Simulation summary

Ti3Ni2Si (Fd-3m) was studied in a learned potential, on slabs that it relaxed and DFT didn't, where its mean surface energy of the equilibrium shape, from slabs that a learned potential relaxed and DFT didn't equals 2.57 J/m², its share of the equilibrium shape on its main form of face, from slabs that a learned potential relaxed and DFT didn't equals 35 %, its flatness of the equilibrium shape, from slabs that a learned potential relaxed and DFT didn't equals 1, its elongation of the equilibrium shape, from slabs that a learned potential relaxed and DFT didn't equals 1 and its sphericity of the equilibrium shape, from slabs that a learned potential relaxed and DFT didn't equals 0.98.